Relaxed structures from a DFT study of the etch step (*NH)(*O)2SiF + HF(g) + HF(g) → (*NH)(*O)SiF2 + *OH + HF(g) (HF breaking the Si-O back bond, with a second HF as the proton's relay; NH in place of one of the site's O neighbours) on α-cristobalite SiO2(101) with 4.9 single silanols per nm²

They can include metastable forms, forms that only their symmetry keeps from distorting, and reference structures, such as a clean host or a free molecule. Many lattices were held, and may come from another functional. Learned potentials proposed many of the starting structures, and made any amorphous part.

A slab (3 F, 18 H, 1 N, 62 O and 32 Si atoms), relaxed in r2SCAN+rVV10 with the first 40 atoms held:
116
Lattice="12.8567 0 0 -2.0524 12.6918 0 0 0 25" pbc="T T F"
H 7.08 2.814 6
H 3.353 5.987 6
H -0.375 9.16 6
H 8.755 12.333 6
H 1.73 0.184 6.474
H 10.859 3.357 6.474
H 7.132 6.53 6.474
H 3.405 9.703 6.474
O 5.86 1.102 7.332
O 2.133 4.275 7.332
O 11.262 7.448 7.332
O 7.535 10.621 7.332
Si 6.589 2.542 7.355
Si 2.862 5.715 7.355
Si -0.866 8.888 7.355
Si 8.264 12.061 7.355
Si 2.254 0.295 7.843
O 9.267 0.518 7.774
Si 11.383 3.467 7.843
O 5.539 3.691 7.774
Si 7.656 6.64 7.843
O 1.812 6.864 7.774
Si 3.929 9.813 7.843
O 10.941 10.037 7.774
O 0 2.816 7.898
O 9.129 5.989 7.898
O 5.402 9.162 7.898
O 1.675 12.335 7.898
Si 5.232 0.017 8.345
O 2.383 1.84 8.29
Si 1.505 3.19 8.345
O 11.512 5.013 8.29
Si 10.634 6.363 8.345
O 7.785 8.186 8.29
Si 6.907 9.536 8.345
O 4.058 11.358 8.29
O 7.806 2.577 8.414
O 4.078 5.75 8.414
O 0.351 8.923 8.414
O 9.481 12.096 8.414
Si 5.377 4.892 8.844
Si 1.647 8.063 8.842
Si 10.782 11.24 8.846
Si 9.102 1.716 8.855
O 10.408 2.668 8.865
O 6.678 5.85 8.868
O 2.952 9.019 8.87
O -0.771 12.195 8.864
O 5.263 0.647 9.831
O 1.567 3.861 9.813
O 10.655 7.015 9.823
O 6.928 10.15 9.843
O 5.178 4.288 10.33
O 1.426 7.449 10.317
O 10.608 10.655 10.337
O 8.89 1.135 10.352
Si 4.653 0.407 11.297
O 0.264 2.168 11.275
Si 0.974 3.616 11.29
O 9.242 5.396 11.302
Si 10.06 6.791 11.307
O 5.527 8.522 11.348
Si 6.343 9.924 11.329
O 1.8 11.691 11.315
O 3.631 1.604 11.656
O -0.066 4.786 11.662
O 9.071 8.004 11.696
O 5.311 11.124 11.681
Si 9.533 1.37 11.825
Si 5.776 4.475 11.82
Si 2 7.622 11.815
Si -1.696 10.871 11.842
O 11.011 0.714 11.892
O 3.471 6.964 11.929
O 7.239 3.823 11.957
O -0.241 10.178 12.018
O 9.704 2.951 12.146
O 5.908 6.046 12.193
O 2.173 9.194 12.167
O -1.493 12.434 12.199
Si 12.518 1.086 12.315
Si 8.76 4.246 12.335
Si 4.982 7.358 12.317
Si 1.296 10.533 12.318
O 5.835 0.417 12.393
O 2.172 3.647 12.383
O 11.265 6.777 12.379
O 7.514 9.933 12.433
Si 3.472 2.769 12.764
O 4.769 3.729 12.848
Si -0.288 5.924 12.803
O 1.009 6.894 12.849
Si 8.878 9.144 12.843
O 10.116 10.182 12.844
Si 5.127 12.296 12.779
N 8.524 0.606 12.96
O 12.501 1.661 13.831
H 8.866 0.661 13.913
O 8.923 4.732 13.873
O 5.119 7.791 13.894
O 1.593 10.97 13.878
H 0.463 1.982 14.22
O 3.232 2.018 14.195
H 8.276 5.349 14.246
F 4.855 11.642 14.199
H 1.404 11.866 14.179
O -0.465 5.28 14.273
H 4.478 8.409 14.308
O 8.825 8.565 14.336
H 11.504 4.986 14.509
H 6.204 7.076 14.639
H 8.173 7.903 14.61
H 2.671 9.986 14.634
H 3.588 2.438 14.982
F 7.005 6.634 14.995
F 3.235 9.319 15.026

A slab (1 F, 16 H, 1 N, 62 O and 32 Si atoms), relaxed in r2SCAN+rVV10 with the first 40 atoms held:
112
Lattice="12.8567 0 0 -2.0524 12.6918 0 0 0 25" pbc="T T F"
H 7.08 2.814 6
H 3.353 5.987 6
H -0.375 9.16 6
H 8.755 12.333 6
H 1.73 0.184 6.474
H 10.859 3.357 6.474
H 7.132 6.53 6.474
H 3.405 9.703 6.474
O 5.86 1.102 7.332
O 2.133 4.275 7.332
O 11.262 7.448 7.332
O 7.535 10.621 7.332
Si 6.589 2.542 7.355
Si 2.862 5.715 7.355
Si -0.866 8.888 7.355
Si 8.264 12.061 7.355
Si 2.254 0.295 7.843
O 9.267 0.518 7.774
Si 11.383 3.467 7.843
O 5.539 3.691 7.774
Si 7.656 6.64 7.843
O 1.812 6.864 7.774
Si 3.929 9.813 7.843
O 10.941 10.037 7.774
O 0 2.816 7.898
O 9.129 5.989 7.898
O 5.402 9.162 7.898
O 1.675 12.335 7.898
Si 5.232 0.017 8.345
O 2.383 1.84 8.29
Si 1.505 3.19 8.345
O 11.512 5.013 8.29
Si 10.634 6.363 8.345
O 7.785 8.186 8.29
Si 6.907 9.536 8.345
O 4.058 11.358 8.29
O 7.806 2.577 8.414
O 4.078 5.75 8.414
O 0.351 8.923 8.414
O 9.481 12.096 8.414
Si 9.101 1.716 8.854
O 10.408 2.668 8.868
Si 5.379 4.894 8.85
O 6.682 5.849 8.867
Si 1.65 8.067 8.852
O 2.956 9.02 8.867
Si 10.777 11.237 8.851
O -0.773 12.19 8.867
O 5.256 0.636 9.836
O 1.545 3.841 9.822
O 10.693 7.015 9.816
O 6.936 10.175 9.826
O 10.548 10.66 10.341
O 8.872 1.137 10.35
O 5.191 4.324 10.353
O 1.454 7.503 10.352
O 9.249 5.362 11.239
Si 4.623 0.361 11.291
O 0.264 2.118 11.296
Si 0.953 3.58 11.298
Si 10.062 6.763 11.272
O 5.547 8.475 11.262
Si 6.312 9.903 11.282
O 1.777 11.645 11.275
O 9.045 7.967 11.614
O 5.258 11.077 11.641
O 3.608 1.565 11.659
O -0.1 4.741 11.671
Si 9.493 1.344 11.834
O 10.976 0.705 11.91
Si 5.755 4.497 11.861
Si 1.986 7.669 11.872
Si -1.745 10.813 11.851
O 7.229 3.863 12.014
O 3.465 7.035 12.02
O -0.286 10.133 11.955
O 9.652 2.92 12.191
Si 12.487 1.052 12.338
Si 8.768 4.26 12.325
O 5.862 6.053 12.296
O 2.111 9.223 12.315
O -1.569 12.369 12.264
O 5.8 0.365 12.401
O 2.158 3.625 12.381
O 11.228 6.743 12.385
Si 4.996 7.413 12.358
O 7.484 9.933 12.392
Si 1.218 10.571 12.363
Si 3.453 2.737 12.759
O 4.75 3.695 12.848
Si -0.308 5.897 12.8
O 0.979 6.871 12.844
Si 8.808 9.078 12.77
Si 5.088 12.234 12.759
N 8.488 0.541 12.949
O 10.088 10.059 12.854
O 12.469 1.652 13.846
O 9.022 4.82 13.834
H 8.862 0.535 13.892
O 5.227 8.009 13.86
O 1.339 11.17 13.862
H 8.778 5.73 14.04
H 1.107 12.09 14.028
H 4.736 8.798 14.113
H 0.442 1.949 14.234
O 3.195 1.984 14.187
O 8.558 8.331 14.194
F 4.862 11.515 14.16
O -0.485 5.263 14.277
H 11.518 4.853 14.457
H 7.634 8.315 14.474
H 3.496 2.421 14.987

A slab (3 F, 18 H, 1 N, 62 O and 32 Si atoms), relaxed in r2SCAN+rVV10 with the first 40 atoms held:
116
Lattice="12.8567 0 0 -2.0524 12.6918 0 0 0 25" pbc="T T F"
H 7.08 2.814 6
H 3.353 5.987 6
H -0.375 9.16 6
H 8.755 12.333 6
H 1.73 0.184 6.474
H 10.859 3.357 6.474
H 7.132 6.53 6.474
H 3.405 9.703 6.474
O 5.86 1.102 7.332
O 2.133 4.275 7.332
O 11.262 7.448 7.332
O 7.535 10.621 7.332
Si 6.589 2.542 7.355
Si 2.862 5.715 7.355
Si -0.866 8.888 7.355
Si 8.264 12.061 7.355
Si 2.254 0.295 7.843
O 9.267 0.518 7.774
Si 11.383 3.467 7.843
O 5.539 3.691 7.774
Si 7.656 6.64 7.843
O 1.812 6.864 7.774
Si 3.929 9.813 7.843
O 10.941 10.037 7.774
O 0 2.816 7.898
O 9.129 5.989 7.898
O 5.402 9.162 7.898
O 1.675 12.335 7.898
Si 5.232 0.017 8.345
O 2.383 1.84 8.29
Si 1.505 3.19 8.345
O 11.512 5.013 8.29
Si 10.634 6.363 8.345
O 7.785 8.186 8.29
Si 6.907 9.536 8.345
O 4.058 11.358 8.29
O 7.806 2.577 8.414
O 4.078 5.75 8.414
O 0.351 8.923 8.414
O 9.481 12.096 8.414
Si 1.644 8.063 8.845
Si 9.102 1.719 8.859
O 10.41 2.669 8.866
Si 5.378 4.894 8.858
O 6.681 5.848 8.864
O 2.952 9.016 8.871
Si 10.78 11.241 8.853
O -0.77 12.191 8.865
O 5.259 0.629 9.835
O 1.573 3.864 9.805
O 10.708 7.011 9.811
O 6.909 10.133 9.851
O 1.386 7.466 10.323
O 8.889 1.173 10.371
O 5.19 4.35 10.371
O 10.573 10.7 10.359
O 0.186 2.178 11.222
O 9.163 5.426 11.221
Si 10.016 6.804 11.244
Si 4.59 0.413 11.281
Si 0.927 3.617 11.254
O 5.461 8.501 11.333
Si 6.275 9.904 11.32
O 1.704 11.711 11.299
O 9.058 8.065 11.519
O 3.602 1.647 11.587
O -0.124 4.795 11.576
O 5.264 11.127 11.648
Si 1.901 7.641 11.841
Si 9.456 1.421 11.873
Si 5.694 4.526 11.905
Si 11.063 10.892 11.89
O 10.946 0.81 12.018
O 3.371 6.997 11.983
O 7.178 3.925 12.091
O -0.336 10.217 12.081
O 9.601 3.003 12.228
O 2.048 9.213 12.212
Si 12.483 1.154 12.347
O 5.773 6.086 12.348
Si 1.207 10.58 12.339
O -1.616 12.45 12.298
O 5.744 0.379 12.409
O 2.086 3.649 12.38
Si 8.715 4.35 12.353
O 11.16 6.759 12.384
Si 4.871 7.423 12.388
O 7.43 9.892 12.451
Si -0.386 5.887 12.748
Si 3.382 2.752 12.76
O 0.89 6.88 12.844
Si 8.799 9.075 12.76
Si 5.054 12.276 12.769
O 4.681 3.705 12.861
O 10.011 10.149 12.857
N 8.429 0.617 12.962
O -0.109 1.789 13.827
O 9.015 4.971 13.829
H 8.738 0.672 13.928
O 4.903 8.048 13.899
O 1.512 11.07 13.881
H -0.378 2.704 13.992
H 8.768 5.894 13.998
O -0.64 5.086 14.142
O 8.687 8.154 14.08
H 1.451 12.001 14.127
O 3.118 1.978 14.164
H 4.118 8.536 14.242
F 4.811 11.578 14.171
H 2.19 1.943 14.432
H 11.297 5.108 14.44
H 2.44 10.045 14.699
H 8.023 8.378 14.768
H 5.97 8.361 14.963
F 2.937 9.326 15.094
F 6.642 8.588 15.622

A slab (1 F, 16 H, 1 N, 62 O and 32 Si atoms), relaxed in r2SCAN+rVV10 with the first 40 atoms held:
112
Lattice="12.8567 0 0 -2.0524 12.6918 0 0 0 25" pbc="T T F"
H 7.08 2.814 6
H 3.353 5.987 6
H -0.375 9.16 6
H 8.755 12.333 6
H 1.73 0.184 6.474
H 10.859 3.357 6.474
H 7.132 6.53 6.474
H 3.405 9.703 6.474
O 5.86 1.102 7.332
O 2.133 4.275 7.332
O 11.262 7.448 7.332
O 7.535 10.621 7.332
Si 6.589 2.542 7.355
Si 2.862 5.715 7.355
Si -0.866 8.888 7.355
Si 8.264 12.061 7.355
Si 2.254 0.295 7.843
O 9.267 0.518 7.774
Si 11.383 3.467 7.843
O 5.539 3.691 7.774
Si 7.656 6.64 7.843
O 1.812 6.864 7.774
Si 3.929 9.813 7.843
O 10.941 10.037 7.774
O 0 2.816 7.898
O 9.129 5.989 7.898
O 5.402 9.162 7.898
O 1.675 12.335 7.898
Si 5.232 0.017 8.345
O 2.383 1.84 8.29
Si 1.505 3.19 8.345
O 11.512 5.013 8.29
Si 10.634 6.363 8.345
O 7.785 8.186 8.29
Si 6.907 9.536 8.345
O 4.058 11.358 8.29
O 7.806 2.577 8.414
O 4.078 5.75 8.414
O 0.351 8.923 8.414
O 9.481 12.096 8.414
Si 9.102 1.718 8.856
O 10.409 2.67 8.868
Si 5.377 4.893 8.854
O 6.681 5.848 8.866
Si 1.649 8.065 8.854
O 2.955 9.018 8.868
Si 10.778 11.239 8.854
O -0.772 12.19 8.867
O 5.259 0.627 9.838
O 1.568 3.855 9.81
O 10.683 7.013 9.817
O 6.923 10.163 9.832
O 8.889 1.16 10.363
O 5.186 4.323 10.355
O 1.437 7.502 10.354
O 10.546 10.692 10.356
O 0.198 2.151 11.23
O 9.189 5.387 11.231
Si 4.59 0.379 11.282
Si 0.932 3.594 11.261
Si 10.018 6.779 11.26
O 5.491 8.493 11.28
Si 6.274 9.912 11.284
O 1.733 11.666 11.279
O 3.595 1.607 11.605
O -0.123 4.768 11.592
O 9.024 8.004 11.586
O 5.242 11.112 11.621
Si 9.465 1.385 11.863
Si 5.704 4.494 11.881
Si 1.937 7.674 11.885
Si 11.076 10.853 11.878
O 10.954 0.77 11.998
O -0.326 10.175 12.013
O 7.187 3.882 12.06
O 3.415 7.047 12.058
O 9.616 2.963 12.233
Si 12.489 1.115 12.343
Si 8.721 4.302 12.343
O 5.805 6.056 12.302
O 2.05 9.229 12.321
O -1.615 12.409 12.307
O 5.748 0.366 12.413
O 2.096 3.628 12.381
O 11.176 6.746 12.386
Si 4.95 7.423 12.378
O 7.437 9.936 12.405
Si 1.191 10.6 12.385
Si 3.391 2.73 12.761
O 4.695 3.681 12.847
Si -0.362 5.88 12.751
O 0.918 6.86 12.844
Si 8.772 9.092 12.762
Si 5.051 12.253 12.754
O 10.036 10.093 12.859
N 8.436 0.58 12.951
O -0.126 1.75 13.829
O 8.999 4.905 13.835
H 8.742 0.647 13.917
O 5.201 8.016 13.877
O 1.351 11.195 13.88
H -0.389 2.669 13.98
H 8.696 5.802 14.025
H 1.27 12.141 14.044
H 4.719 8.807 14.138
F 4.84 11.515 14.147
O 3.132 1.983 14.182
O -0.618 5.1 14.159
O 8.534 8.299 14.165
H 11.315 5.106 14.443
H 2.205 1.949 14.451
H 7.622 8.316 14.48
